Compound; Space group; System; Theory; Remark; Result
free-standing 2H-WS2 monolayer with Ge at the S site; -; -; r2SCAN+rVV10; "a lower bound, as the guest's own compounds aren't counted; not checked against measurements"; "formation energy when neutral (W-rich, with Ge from diamond-structure Ge) 2.52 eV; formation energy when neutral (S-rich, with Ge from diamond-structure Ge) 3.80 eV"
diamond-cubic Ge; Fd-3m; Pt on Ge's site, neutral, 1e20 defects/cm³; PBEsol (partly with r2SCAN force constants) + T-matrix and Boltzmann transport; "the same calculation in r2SCAN missed its lab check; rough, as its electronic state depends on the k-points; the host's gap nearly or wholly closes in this functional; rough, as an atom is too loosely held to be harmonic; the force constants are rough"; "lattice thermal conductivity at 300 K (with only the defect's mass change) 34.1 W/(m K); lattice thermal conductivity at 300 K (with only the defect's force-constant change) 16.5 W/(m K)"
InGaZnO4 with an amorphous structure; -; Ga atom (bonded to 5 O at 1.85 to 2.05 Å), defect-free, quenched sample 7; LAK on r2SCAN geometries; "such values missed their lab check; a learned potential made the glass"; quadrupole coupling C_Q of ⁷¹Ga 16.4 MHz
copper; Fm-3m; suspended (100)-oriented film, 1.43 nm in thickness,, 8 atomic layers; RPBE on rescaled r2SCAN geometries; this method missed its lab check on elements' work functions; work function 4.33 eV